compound & space group & method & result \\
\hline
FeMnCaGe$_{2}$ & No. 119 & DFT-r2SCAN & plasma frequency 1.18 eV; rms Fermi velocity 1.96 ×10⁵ m/s; resistivity times mean free path 75.0 ×10⁻¹⁶ Ω m²; lowest plasma frequency 0.38 eV; highest plasma frequency 1.42 eV; resistivity times mean free path along best axis 52.1 ×10⁻¹⁶ Ω m² \\
Ca4Ni3Zn & Pmm2 & DFT-r2SCAN & plasma frequency 3.07 eV; rms Fermi velocity 3.73 ×10⁵ m/s; resistivity times mean free path 22.0 ×10⁻¹⁶ Ω m²; lowest plasma frequency 1.94 eV; highest plasma frequency 3.76 eV; resistivity times mean free path along best axis 13.1 ×10⁻¹⁶ Ω m² \\
Rh$_{5}$Sr$_{8}$ & No. 221 & DFT-r2SCAN & plasma frequency 3.27 eV; rms Fermi velocity 3.65 ×10⁵ m/s; resistivity times mean free path 19.3 ×10⁻¹⁶ Ω m² \\
In$_{2}$AgSr$_{2}$ & No. 12 & DFT-r2SCAN & plasma frequency 2.63 eV; rms Fermi velocity 3.86 ×10⁵ m/s; resistivity times mean free path 29.7 ×10⁻¹⁶ Ω m²; lowest plasma frequency 1.84 eV; highest plasma frequency 3.45 eV; resistivity times mean free path along best axis 18.4 ×10⁻¹⁶ Ω m² \\
CuCoY$_{2}$ & No. 11 & DFT-r2SCAN & plasma frequency 2.17 eV; rms Fermi velocity 2.32 ×10⁵ m/s; resistivity times mean free path 27.3 ×10⁻¹⁶ Ω m²; lowest plasma frequency 1.91 eV; highest plasma frequency 2.30 eV; resistivity times mean free path along best axis 22.9 ×10⁻¹⁶ Ω m² \\
Ta2RhGa3 & P63/mmc & DFT-r2SCAN & plasma frequency 3.15 eV; rms Fermi velocity 3.36 ×10⁵ m/s; resistivity times mean free path 18.1 ×10⁻¹⁶ Ω m²; lowest plasma frequency 2.84 eV; highest plasma frequency 3.70 eV; resistivity times mean free path along best axis 12.9 ×10⁻¹⁶ Ω m² \\
Ti$_{4}$SiC$_{2}$Sb & No. 187 & DFT-r2SCAN & plasma frequency 4.85 eV; rms Fermi velocity 5.18 ×10⁵ m/s; resistivity times mean free path 11.3 ×10⁻¹⁶ Ω m²; lowest plasma frequency 3.47 eV; highest plasma frequency 5.41 eV; resistivity times mean free path along best axis 9.24 ×10⁻¹⁶ Ω m² \\
PtNa$_{3}$H$_{4}$ & No. 63 & DFT-r2SCAN & plasma frequency 3.06 eV; rms Fermi velocity 7.00 ×10⁵ m/s; resistivity times mean free path 38.3 ×10⁻¹⁶ Ω m²; lowest plasma frequency 1.38 eV; highest plasma frequency 4.82 eV; resistivity times mean free path along best axis 16.8 ×10⁻¹⁶ Ω m² \\